Simulation summary

Calculations on the (11-20) Y3C2 surface [R-3m, no. 166] (slab thickness = 3.6 Å) with r2SCAN+SOC yield a computed E_gap of 0.00 eV. With sX-LDA, we obtain for the (10-10) Ca2SrO3 surface [P-3m1, no. 164] (slab thickness = 9.0 Å) a computed E_gap of 1.08 eV. With HISS, we obtain for Fe3Pd4Ni [I4/mmm] a computed E_gap of 0.00 eV. With vdW-DF3-opt2, we obtain for AgPdSc2 [P4/mmm, no. 123] a computed E_gap of 0.00 eV. With PBEsol+DMFT, we obtain for AlNi4Fe3 [I4/mmm, no. 139] a computed E_gap of 0.00 eV. With PBEsol+DMFT, we obtain for the (110) Ni8V surface [I4/mmm, no. 139] (slab thickness = 10.4 Å) a computed E_gap of 0.00 eV. With HISS, we obtain for a sheet of NiSe2 [P-3m1] (1 layer) a computed E_gap of 0.58 eV. Calculations on CuKCsBrCl6 [I-4m2, no. 119] with DD-RSH-CAM yield a computed E_gap of 1.68 eV. With ωB97X, we obtain for In5P3Sb2 [Imm2, no. 44] (remark: doubtful: the run may have ended in a false, metastable or unconverged electronic or spin state) a computed E_gap of 4.05 eV. With hybrid DFT (HSE06), we obtain for the (100) Ir2Ti2Y surface [I4/mmm, no. 139] (slab thickness = 6.3 Å) a computed E_gap of 0.00 eV. Calculations on In2AlPAs2 [Pm] with hybrid DFT (HSE06) yield a computed E_gap of 1.10 eV. Calculations on the (001) GaAgOS surface [P21/c, no. 14] (slab thickness = 11.6 Å) with DFT (r2SCAN) yield a computed E_gap of 1.92 eV.